According to HSE06, N(O)–Sn(Hf) in m-HfO₂ (charge +2, spin 1/2, on the O site with 3 Hf at a mean 2.08 Å, about C1 symmetry, nucleus: O with 3 Hf at 2.05 to 2.15 Å, 2.6 Å from the atom with the most spin) has a ¹⁷O A-tensor eigenvalue of smallest magnitude of -0.50 MHz, a ¹⁷O principal hyperfine coupling constant (middle by magnitude) of -0.93 MHz, a ¹⁷O principal hyperfine coupling constant (largest in magnitude) of -17.0 MHz and a core-polarization contribution to the ¹⁷O isotropic hyperfine coupling constant of 4.37 MHz.